Computed values

Calculations on GaPb5STe5 (P1, triclinic) (short dopant–dopant distance) with optB88-vdW yield a calculated E_gap (HOMO-LUMO) of 0.025 eV.